Computed values

ScInN2, film, in (11-20) orientation,, roughly 7 Å in thickness, outermost Sc sites occupied by Y | RPBE | electron affinity 2.80 eV